HSE06 gives InB2N3 in P63/m (at 2 GPa) a calculated VBM–CBM gap of 2.8 eV. PBEsol gives Ag3CuY4Te8 in P-4 a ΔEf of -0.7 eV/atom. PBEsol gives Ru2NiCuAl2 in P4mm (+0.5% uniaxial strain along [100]) a V/N of 12 A^3/atom. PET-OMat-S (machine-learned potential) gives Mg2Hg6S5Se3 in P3m1, trigonal a lowest Γ-point phonon frequency excluding acoustic modes (imaginary reported as negative) of 15.49 cm⁻¹. r2SCAN predicts that FeWP2 in P-6m2, hexagonal (remark: doubtful: the average over energy may be far from the value at the Fermi level itself, and can even change the other way) has a N(E) within ~0.4 eV of EF of 0.577 states/eV per atom. optPBE-vdW predicts that Mg2HgSe2Te in Cm, monoclinic has an electron band mass of 0.13 m0. rVV10 gives Sn3Te4 in R-3m, rhombohedral a N(E) within ~0.2 eV of EF of 0.349 states/eV per atom. r2SCAN+rVV10 predicts that Ge3S5Se in R3, rhombohedral has a direction-averaged hole mass mh (harmonic mean) of 0.480 m0. HSE06 predicts that Ru2CoAgAl6 in Amm2, orthorhombic has a N(E) within ~0.2 eV of EF of 0.265 states/eV per atom. PET-OMAD-S (machine-learned potential) gives Be2Sn2P3Sb in C2, monoclinic (on the lattice of Be2Sn2P3As) an incompressibility of 86 GPa. r2SCAN predicts that Sr6AsP2At3 in C2/m (+2% uniaxial strain along [100], other dimensions held) has an average nearest-neighbor distance of 3.202 Å, a smallest first-neighbour distance of phosphorus of 3.045 Å and a longest P bond length in the first coordination shell of 3.087 Å. r2SCAN predicts that La4IrSeS2 in P2/m (-1.2% uniaxial strain along [001]) has an a of 7.410 Å, a lattice parameter b of 4.181 Å, a lattice constant c of 7.384 Å, a ρ of 6.876 g/cm3, an average nearest-neighbor distance of 2.932 Å and a smallest first-neighbour distance of lanthanum of 2.870 Å.